First-principles data

According to r2SCAN, a neutral silver antisite on the gold site (next to 8 Ag and 4 Au) in tetragonal Au3Ag2 in #139 (25-atom cell) has a density of states within about 0.4 eV of the Fermi level of 0.240 states/eV per atom.
According to r2SCAN+D3(BJ), monoclinic ZrSnS2Te2 in #12 has a density of states within about 0.4 eV of the Fermi level of 0.213 states/eV per atom.